Calculated properties

HSE06 hybrid DFT run on 4H-silicon carbide [P63mc, hexagonal], Si_C-Mg_Si associate, on the quasi-cubic site of C and the quasi-cubic site of Si, net spin 1 μB at charge +1 and 0 μB at charge 0, in a metastable form at charge +1 (remark: one charge is never the lowest (negative U); such values missed their lab check) finished: PL FWHM (0 K, electron capture, initial charge +1) = 0.32 eV